Computed values

Crystal & Case & Functional & Remark & Result \\
\hline
Lu-substituted polar orthorhombic ZrO₂ with Lu on 6.25% of cation sites and 1.56% of the O sites vacant to compensate it & Zr₃₀Lu₂O₆₃ SQS (one configuration), (001) film strained biaxially by +2%, collective polarization reversal, o-t-o path & HSE06 on r2SCAN+rVV10 geometries & not checked against measurements; the tetragonal structure is no minimum here, so the path may pass by others & switching barrier Eb 33.8 meV per formula unit \\
polar orthorhombic (Pca21) Hf0.5Zr0.5O2 with Ti on 12.5% of the cation sites & (001) film at -2% biaxial strain, one quasi-random Hf14Zr14Ti4O64 cell, uniform polarization reversal with the polar and spacer layers swapping roles & HSE06 on r2SCAN+rVV10 geometries & not checked against measurements & switching barrier Eb 64.3 meV per formula unit \\
Sc-substituted polar orthorhombic Hf₀.₇₅Zr₀.₂₅O₂ with Sc on 6.25% of cation sites and 1.56% of the O sites vacant to compensate it & fully relaxed, one Hf₂₃Zr₇Sc₂O₆₃ SQS, uniform switching through the tetragonal P4_2/nmc structure & r2SCAN & not checked against measurements & switching barrier Eb 57.6 meV per formula unit; relative energy of the reversed state (initial state = 0, dopants not redistributed) 6.2 meV per formula unit; Ps along c (ΔP/2) 48.7 μC cm⁻² \\
Pca2₁ ZrO₂ with 12.5% Ce on the cation sites & Zr₂₈Ce₄O₆₄ SQS (one configuration), (111) film strained biaxially by +2%, collective polarization reversal with role reversal of polar and spacer layers & PBEsol & not checked against measurements & switching barrier Eb 15.9 meV per formula unit; relative energy of the reversed state (initial state = 0, dopants not redistributed) 5.1 meV per formula unit; Ps along c (ΔP/2) 42.7 μC cm⁻² \\